PBE+D3(BJ) gives NbSnSe4 (space group No. 10) a V/N of 23.8 Å3/atom.

LDA gives SnHfO3 (space group No. 148) a V/N of 16.0 Å3/atom.

PBEsol predicts that FeCoMn2 (space group No. 216) (remark: doubtful: it includes the strain energy of another functional's geometry) has a formation enthalpy of 0.10 eV per atom.

MACE-MPA-0 (machine-learned potential) gives a neutral As vacancy in Pb2Pd3As (space group R-3m) (24-atom cell, from the pure elements) a formation energy of 1.49 eV.